Computed values

formula & symmetry & system & method & result \\
\hline
monoclinic Hf$_{3}$Zr$_{2}$N$_{4}$ & C2/m & yttrium dissolved at low concentration & DFT-r2SCAN & heat of solution of Y -0.02 eV; heat of solution of Y at saturation 0.21 eV; change of volume by one atom of Y 5.4 Å³ \\
tetragonal Mn$_{3}$Fe$_{4}$ & I4/mmm & - & DFT-r2SCAN & volume 12.6 Å³ per atom \\